Calculated properties

O-covered Al(111) at a coverage of 1.2 O atoms/nm², starting from the clean surface, 0.83 nm² cell by RPBE//r²SCAN+rVV10 (remark: r2SCAN+rVV10 missed its lab check on level shifts) → work function 3.98 eV, change in work function from the unmodified surface -0.04 eV
a stack of orthorhombic Hf0.5Zr0.5O2 between W(001) electrodes, interface 2 by HSE06 hybrid DFT (remark: one small model of the interface; this method failed its lab check on electron barriers) → metal/oxide valence band offset, EF − EV(oxide) 3.98 eV
the reaction Mo(PhEt)2* + O* → Mo(cyclo[C(CHCH3)CHCHCHCHCH])(PhEt)* + OH* on Mo(321), PhEt: ethylbenzene by rev-vdW-DF2 (remark: the barrier may be too low, as DFT didn't follow the whole path) → C-H bond length in the transition state (breaking bond) 1.62 Å, dTS(H-O), forming bond 1.08 Å, ν_imag of the transition state (magnitude, slab frozen) 378 cm⁻¹, net QTAIM charge on the adsorbate in the transition state -2.39 e, ΔE_ZPE‡ for the forward reaction -0.15 eV
amorphous SiO₂ surface bearing 4.1 OH groups per nm², reaction O-[C4H12NSi]* + Hf(NMe2)4 → O-Hf(NMe2)3* + [C4H12NSi]NMe2 (Hf(NMe2)4 = tetrakis(dimethylamido)hafnium) at a full inhibitor layer of bis(dimethylamino)dimethylsilane (bound by SiMe2(NMe2)2 + H* → SiC4H12N* + C2H7N; 2.1 per nm²), 1.45 nm² cell, gas at 10 Pa by transition-state theory on r²SCAN+rVV10 (remark: not checked against measurements; one patch of a glass that a learned potential made; the slab has a lower form; with estimated vibrations) → log10 of the site-normalised net rate (s⁻¹) at 150 °C, parallel reactions not considered -19.3, log10 of the site-normalised net rate (s⁻¹) at 250 °C, parallel reactions not considered -16.4, log10 of the site-normalised net rate (s⁻¹) at 350 °C, parallel reactions not considered -14.4